DFT (PBEsol) predicts that InSrAs (space group P$\bar{6}$m2) has a volume of 27.9 Å³/atom. rev-vdW-DF2 predicts that β-SnS (space group Cmcm) (+1.6% uniaxial strain along [010], other dimensions held) has an onset of strong absorption (10 per μm) of 1.340 eV, a reflectance at 589 nm of 53.83 %, a refractive index at 589 nm of 5.236, an extinction coefficient at 589 nm of 2.545, a refractive index at 193 nm of 0.939 and an extinction coefficient at 193 nm of 1.948. When unstrained SnS (orthorhombic) is measured, the refractive index is 3.6 (single crystal, infrared, extrapolated to zero wavelength, excluding lattice and free-carrier parts, infrared reflection).